DFT results

According to GW (G0W0@LDA), rock-salt SrO [Fm-3m, no. 225] (at 8 GPa) has a calculated energy gap of 5.33 eV. Experiment gives SrO (Fm-3m) at ambient pressure a band gap of 5.77 eV.
According to GGA-PBEsol, BaB2GeO6 [R-3] (+0.75% uniaxial strain along [0001]) has a calculated energy gap of 4.28 eV.
At the AM05+U level, cadmium lead sulfide (CdPbS2) [R3m, no. 160] shows a calculated energy gap of 1.11 eV.
According to HSE, calcium iridium nitride (CaIrN) [P42/mmc, no. 131] (remark: doubtful: it relaxed to a cell whose proportions differ from the given one's by over 8%) has a calculated energy gap of 0.00 eV.
At the AM05 level, zirconium vanadium nitride (Zr3VN4) [Pmm2, no. 25] shows a calculated energy gap of 0.00 eV.
According to HSE, Cs2TiBr5I [I4mm, no. 107] (+1% biaxial strain in the (110) plane) has a calculated energy gap of 2.33 eV.
According to HSE, silver potassium rubidium fluoride (AgK2Rb2F5) [C2/m, no. 12] has a calculated energy gap of 4.83 eV.
At the GGA-PBEsol level, zinc hafnium titanium nitride (Zn3HfTi2N6) [C2/m, no. 12] shows a calculated energy gap of 0.71 eV.
According to GW (G0W0@HSE06), SrHfO3 [Cmcm] has a calculated energy gap of 5.09 eV. In the lab, SrHfO3 (cubic perovskite, Pm-3m) shows a band gap of 6.1 eV.
At the HSE level, InGa5P4As2 [P1] shows a calculated energy gap of 1.82 eV.
At the WC level, magnesium yttrium arsenide (Mg2YAs2) [P-3m1, no. 164] shows a calculated energy gap of 0.00 eV.
At the N12-SX level, Ge4SF6 [R3] (at 6 GPa) shows a calculated energy gap of 3.48 eV.
At the HSE level, tungsten germanide (WGe2) [I4/mmm, no. 139] (+1% biaxial strain in the (001) plane) shows a calculated energy gap of 0.00 eV.
According to HSE03+SOC, CaTaIr intermetallic [P4/nmm, no. 129] has a calculated energy gap of 0.00 eV.
According to HISS, ScSbCo2O6 [R3, no. 146] (remark: not the ground state) has a calculated energy gap of 5.24 eV.
At the PBEsol+DMFT level, Ba2NiTeO6 [Fm-3m, no. 225] (remark: not the ground state) shows a calculated energy gap of 2.80 eV.
According to HSE, Ta2Hf5 [I4/mmm] has a calculated energy gap of 0.00 eV.
At the HSE level, SnGe6C [R3m] shows a calculated energy gap of 0.00 eV.
At the AM05 level, zirconium oxide (ZrO2) [C2/m, no. 12] shows a calculated energy gap of 4.30 eV. In experiments on ZrO2 (phase not stated), the band gap is 5.8 eV.
At the HISS level, Ca2ZnO2ClBr [I4mm, no. 107] shows a calculated energy gap of 4.19 eV.
According to LDA, SrPb2Bi intermetallic [P4/mmm, no. 123] (+0.8% biaxial strain in the (110) plane) has a calculated energy gap of 0.00 eV.
At the r2SCAN50 level, CsAlSeS [Ama2, no. 40] shows a calculated energy gap of 6.35 eV.
According to HSE, ordered Sn0.25Ge0.75 [R-3m, no. 166] (+2% uniaxial strain along [11-20]) has a calculated energy gap of 0.00 eV.
At the HISS level, zirconium nitride (Zr2N) [Pnnm, no. 58] shows a calculated energy gap of 0.00 eV.